DFT results

Compound & Symmetry & Case & Functional & Remark & Result \\
\hline
amorphous SiO2 with 4.1 OH per nm² & - & band of the O-H stretch of weakly hydrogen-bonded OH bonded to Hf and Si (one mode per cell) at the reacting site after the step (O)2HfCl2* + H2O → (O)2HfCl(OH)* + HCl (earlier: HfCl4 binds at O-H and loses Cl as HCl, then the grafted group loses Cl as HCl to another O-H), 1.5 nm² cell & rev-vdW-DF2 & not checked against measurements; one small patch, and a learned potential made the glass; the product may have lower forms & integrated IR absorption intensity per cell, polarised along the surface normal 34 km/mol \\
CH$_3$OH* on I-precovered Mo(110), 6.2 I nm⁻² & - & 1.12 nm² cell & rev-vdW-DF2 & - & d$_{min}$(O–Mo), adsorbate O to surface Mo 2.27 Å; longest intra-adsorbate C-H bond length 1.10 Å; C–O bond length in the adsorbate 1.44 Å; O–H bond length in the adsorbate 0.99 Å \\
monoclinic hafnium dioxide & No. 14 & $\mathrm{C_{O}}$-$\mathrm{V_{O}}$ complex, on the O site with 3 Hf neighbours at a mean 2.08 Å and the O site with 3 Hf neighbours at a mean 2.08 Å, net spin 1 μB at charge +3 and 0 μB at charge +2, in a metastable form at charge +2 & HISS + one-dimensional multiphonon theory with HSE06 coupling & it has rearranged away from the named sites; one charge is never the lowest (negative U); other routes probably dominate; depends on where the coupling is taken; such values missed their lab check badly, and real capture can be far faster & direct NMP electron capture cross section, 300 K, charge state +3 1.9e-22 cm² \\
reaction Ru(cymene)(chd)* + O* → Ru(cyclo[C(CH(CH3)2)CHCHC(CH2)CHCH])(chd)* + OH* on Ru(0001) precovered with 7.5 O per nm² & - & 1.59 nm² cell, chd: 1,3-cyclohexadiene, cymene: p-cymene & harmonic transition-state theory on r²SCAN+rVV10//rev-vdW-DF2 & the same calculation in rev-vdW-DF2 missed its lab check on clean surfaces' barriers; includes a transfer of charge that depends on the cell, and is probably overstated; may be too fast, as any rise to the separated fragments isn't counted & log10(k$_f$/s⁻¹) at 200 °C, per site at unit coverages -0.8; log10(k$_f$/s⁻¹) at 300 °C, per site at unit coverages 1.5; log10(k$_f$/s⁻¹) at 400 °C, per site at unit coverages 3.1 \\
amorphous GaZnO_x (Ga/Zn = 5/1) & - & O atom (neighbours Ga at 1.87 Å (which has 4 O), Ga at 1.89 Å (4 O), Ga at 2.03 Å (5 O), Zn at 2.49 Å (5 O)), defect-free, quenched sample 8, 1 eV broadening, energy scale calibrated to ZnO's measured peak & LAK with a full core hole on r²SCAN geometries & not checked against measurements; a learned potential made the glass & O K-edge absorption cross section at the 1st of 3 peaks 1.13 Mb; O K-edge absorption cross section at the 2nd of 3 peaks 0.80 Mb; oxygen K-edge X-ray absorption cross section at peak 3 of 3 0.37 Mb \\
InGaZnO4 & P2/m & Tc on Ga's site, Ga and Zn ordered in rows, charge +1, spin 3/2, about Cs symmetry, nucleus: In with 6 O at 2.13 to 2.23 Å, 3.66 Å from the atom with the most spin, mean of 2 alike & PBEsol on HSE06 geometries & the sign means little, as η is near 1 & C$_Q$(¹¹⁵In) 152 MHz \\